r²SCAN+rVV10 run on clean (111) surface of copper, surface Cu atom (bonded to 9 Cu, and to 2 C of the adsorbate; 0.2 Å above the adsorbate-free surface's top heavy atom) beside intact adsorbed tricarbonyl(1,3-cyclohexadiene)ruthenium, coverage 1.14 per nm² (remark: partly dissociated, with a bond stretched by over 18%; at best metastable, as a reacted form is lower) finished: shortest bond length Cu-Cu = 2.48 Å, longest bond length Cu-Cu = 2.65 Å, shortest bond length Cu-C (to the adsorbate) = 2.40 Å, longest bond length Cu-C (to the adsorbate) = 2.48 Å